Simulation summary

compound	space group	case	method	remark	result
monoclinic HfO2	-	Fe_i center, charge 0, spin 1, about C1 symmetry, nucleus: Hf with 7 O at 2.09 to 2.25 Å and 1 Fe at 2.62 Å, 2.62 Å from the atom with the most spin	DD-PBE0 on HSE06 geometries	-	site spin magnetisation (Voronoi-cell integration) -0.077 electrons
amorphous SiO2 capacitor with Ru(0001) electrodes and 1.1 excess O atoms per nm²	-	Si atom (bonded to 3 O at 1.60 to 1.62 Å and 1 F at 1.61 Å; bonded to the added F; 2.9 Å into the amorphous SiO2 from the electrode's outer plane) at F on O's site (2.4 Å into the amorphous SiO2 from the electrode's outer plane) in a stack	LAK ΔSCF on r²SCAN geometries	atoms' shifts narrowly missed their lab check; one small model of the interface; the oxide's binding energies are probably too high	Fermi-level-referenced Si 2p binding energy (calibrated with one measured line) 103.52 eV
5-layer stack of WS2 in AbA BcB CaC AcA CaC stacking	-	sites lettered from the bottom, anions in capitals	r²SCAN+rVV10	not checked against measurements	energy of the valence band top at the Gamma point measured from the vacuum level above -5.343 eV; share of the VBM partial charge density in layer 1 from the bottom 3 %; share of the VBM partial charge density in layer 2 from the bottom 20 %; share of the VBM partial charge density in layer 3 from the bottom 40 %; share of the VBM partial charge density in layer 4 from the bottom 31 %; share of the VBM partial charge density in layer 5 from the bottom 7 %
reaction Al(acac)(CH3)* → Al(CH3)* + acac* on Co(0001)	-	acac: acetylacetonate	r²SCAN+rVV10//rev-vdW-DF2	the same calculation in rev-vdW-DF2 missed its lab check	energy barrier for the surface reaction from the adsorbed initial state 0.89 eV
gas-phase reaction [Sc(NEtMe)3]2 → 2 Sc(NEtMe)3	-	-	a collision-limit estimate on ωB97M-V//PBE0-D3(BJ)	not checked against measurements	log10 of an upper bound on the high-pressure rate constant in s⁻¹ at 200 °C -6.9; log10 of an upper bound on the high-pressure rate constant in s⁻¹ at 300 °C -2.0; log10 of an upper bound on the high-pressure rate constant in s⁻¹ at 400 °C 1.4
cubic diamond (C)	-	Rh_C center, charge +1, no free-carrier scattering, 1e20 defects/cm³, 300 K, relaxation-time approximation	PBEsol (partly with r²SCAN force constants) + T-matrix and Boltzmann transport	the same calculation in r2SCAN missed its lab check on dopants that give free carriers; from a small supercell, whose images affect the defect strongly	frequency at which the cumulative κL reaches 50% of its total 12 THz; phonon mean-free-path threshold below which 50% of heat conduction occurs 160 nm
vitreous Si3N4	-	reaction Si-N + NH3 → Si-NH2 + H-N of one molecule with one Si-N bond, at one 1.65 Å bond picked for a low transition state and for a low product, with the attacked Si bonded to 4 N, and the leaving N to 3 Si at angles of 118° and 132° to the bond	r²SCAN+rVV10	a learned potential made the glass	calculated electronic gap of the cell at k = 0 before the gas molecule enters 3.24 eV; calculated Eg(Γ) of the cell in the reactant complex 3.33 eV
bare W(110) versus amorphous Si3N4 with 4.3 NH2 and 4.3 NH per nm²	-	initial uptake of HfCl4 after the inhibitor diethyl disulfide (100 Pa; a layer with a one-molecule gap in each cell wherever it stays), precursor at 10 Pa	transition-state theory on r²SCAN+rVV10 (no better than guessing on published processes)	this method missed its lab check on sticking probabilities; first steps on ideal surfaces, not a film's selectivity; one patch of a glass that a learned potential made; the slab has a lower form; this approach missed its lab check on selectivity; uptake on Si3N4 may be too high; uptake on W(110) is rough	orders of magnitude by which uptake on W(110) is faster than on Si3N4 at 150 °C 0.0; orders of magnitude by which uptake on W(110) is faster than on Si3N4 at 250 °C -0.1; orders of magnitude by which uptake on W(110) is faster than on Si3N4 at 350 °C -0.5
8-formula-unit SrTiO3 perovskite supercell with 4 Ba substituted for Sr	-	one quasi-random cell, (001) film at +1% biaxial strain, space group Ama2, pseudocubic axes a ≤ b	PBEsol	not checked against measurements; for one orientation of the dopants; the cell is polar, so this may be a frozen ferroelectric's response; omits the quantum motion that keeps real SrTiO3 non-polar; includes local shifts around the defects	polarization P from ionic displacements and formal charges 22.7 μC/cm2
rutile-structured TiO2 with 1 magnesium substituted for titanium and 1 missing oxygen atom per 12 formula units	-	lowest arrangement found, stress-free, space group Pm	r²SCAN+rVV10	not checked against measurements	calculated band gap 2.38 eV
B in place of Al at the 180° domain wall on (21-30) in wurtzite AlN	-	an IDB* with a kink every 2½ cells, whose step moves those kinks, at +4% biaxial strain across the polar axis, charge 0, one defect per 83 Å² of wall	r²SCAN+rVV10	not checked against measurements	binding energy of the defect to the domain wall, positive for attraction 0.208 eV; unsigned energy difference of the defect between the two domains 0.000 eV
amorphous-phase InGaZnO4	-	O atom (bonded to 1 In, 2 Ga and 1 Zn; 2.92 Å from the defect) at an O vacancy (charge 0; the missing O was bonded to 2 In and 2 Ga; nearest metals In at 1.6 Å, Ga at 2.0 Å, Ga at 2.4 Å, In at 2.6 Å and Zn at 2.9 Å)	r2SCAN	not checked against measurements; a learned potential made the glass; with the core hole its sign may differ	initial-state O 1s core-level binding energy shift relative to the O average in the defect-free film 0.08 eV; initial-state O 1s core-level binding energy shift relative to the same atom in the defect-free structure 0.16 eV
clean Ru(0001) surface	-	butylphosphonic acid adsorbed, 1.01 nm² cell, gas at 10 Pa	transition-state theory on r²SCAN+rVV10	-	log10 θeq of the intact molecule at 250 °C, neglecting reactions 0.0
t-ZrO2 (space group P42/nmc) co-doped with 12.5% Al and 6.25% Ti on cation sites plus 3.12% compensating V_O per O site	-	stress-free, one quasi-random Zr26Al4Ti2O62 cell	HSE06	not checked against measurements; the tetragonal cell is distorted, and is tetragonal only on average	calculated band gap (counting any defect levels) 5.07 eV
clean W(110) surface	-	reaction SiH2(NEt2)2 → SiH(NEt2)2* + H* (SiH2(NEt2)2 = bis(diethylamino)silane) at a full inhibitor layer of aniline (bound by aniline → C6H6N* + ½ H2; 2.0 per nm²), less one molecule per cell,, 1.48 nm² cell, gas at 10 Pa	transition-state theory on rev-vdW-DF2//r²SCAN+rVV10	not checked against measurements; with estimated vibrations	Ea(from adsorbed state, 250 °C) in the Arrhenius rate law 0.17 eV; log10 of the rate constant from the adsorbed state in s⁻¹ at 250 °C 11.4; log10(k_−1/s⁻¹) for the reverse step at 250 °C 11.7; log10 of the reactive sticking probability at 250 °C 0.0
bixbyite In2O3	Ia-3	Zn_In center, charge +1, spin 1, on the In site with 6 O at a mean 2.19 Å, about C2 symmetry, nucleus: In with 6 O at 2.14 to 2.21 Å, 2.16 Å from the atom with the most spin, mean of 2 alike	r²SCAN on HSE06 geometries	a lower, rearranged state exists; the isotropic part lacks core polarization	indium-115 isotropic HFC constant -68.4 MHz; b(¹¹⁵In) (A∥ = a + 2b) -1.72 MHz
gaseous WOCl4(NHMe2)	-	name: tetrachloro(dimethylamine)oxotungsten	binary-encounter-Bethe (BEB) theory on Hartree-Fock orbitals with an ωB97M-V threshold	not checked against measurements; Hartree-Fock's electronic state may differ from DFT's	peak total electron-impact ionisation cross-section 24.0 Å²; electron energy at the peak of the ionisation cross section 78 eV
5-layer WSe2 with AbA BcB AbA BaB AbA stacking	-	sites lettered from the bottom, anions in capitals	LDA	not checked against measurements	interlayer spacing between layers 1 and 2 from the bottom (nearest atomic planes) 3.081 Å; interlayer spacing between layers 2 and 3 from the bottom (nearest atomic planes) 3.090 Å; interlayer spacing between layers 3 and 4 from the bottom (nearest atomic planes) 3.074 Å; interlayer spacing between layers 4 and 5 from the bottom (nearest atomic planes) 3.066 Å
α-quartz SiO2	P3221	Ir on Si's site, charge 0, spin 3/2, about C1 symmetry, nucleus: O with 1 Si at 1.61 Å and 1 Ir at 1.84 Å, part of the defect, 1.84 Å from the atom with the most spin	DD-PBE0 on HSE06 geometries	-	isotropic hyperfine parameter a for ¹⁷O -8.11 MHz; oxygen-17 anisotropic hyperfine constant b, defined by A∥ = a + 2b 6.89 MHz; ¹⁷O quadrupole coupling constant -5.19 MHz; site spin magnetisation (Voronoi-cell integration) 0.240 electrons
Ti solute at the fcc Rh Σ5 (001) twist boundary	-	substituting for Rh, 2.77 solute atoms per nm²	PBEsol + Landauer transport	the same calculation in r2SCAN missed its lab check on pure metals' clean boundaries; the solute changed the boundary's structure; may not be converged	excess specific resistance relative to the clean boundary 0.103 fΩ m²; AR 0.524 fΩ m²; mean electron reflectance 55.3 %; Landauer G/A 1.056 ×10¹⁵ S/m²
the reaction Ta(HN(CH3)2)(NH2)* → Ta(NH2)* + HN(CH3)2* on N-terminated ε-TaN(10-11)	-	-	harmonic transition-state theory on optB88-vdW//rev-vdW-DF2	the same calculation in rev-vdW-DF2 missed its lab check on barriers; the barrier may be too low, as DFT didn't follow the whole path	log10 of the forward rate coefficient in s⁻¹ at 200 °C 1.6; log10 of the forward rate coefficient in s⁻¹ at 300 °C 3.6; log10 of the forward rate coefficient in s⁻¹ at 400 °C 4.9; log10 kb (s⁻¹ per site, unit coverages) at 300 °C 1.8
SiClCH3* decomposition to CH3* + SiCl* on an Si-terminated IrSi(011) slab with axes labelled so that b < a < c	-	-	rev-vdW-DF2	not checked against measurements	ΔrE for separately adsorbed species 0.14 eV
gaseous LaCl3(AsH3)	-	name: (arsine)trichlorolanthanum	ωB97M-V//ωB97X-D3(BJ)	not checked against measurements	vertical ionization energy 10.78 eV; adiabatic ionization energy (AIE) 9.20 eV; EA_v 0.48 eV; adiabatic electron affinity (EA_a) 1.01 eV; anion vertical electron detachment energy (VEDE) 1.31 eV
gaseous ZnCl(OAc)	-	name: (acetato)chlorozinc	binary-encounter-Bethe (BEB) theory on Hartree-Fock orbitals with an ωB97M-V threshold	not checked against measurements	peak total electron-impact ionisation cross-section 12.2 Å²; electron energy at the peak of the ionisation cross section 87 eV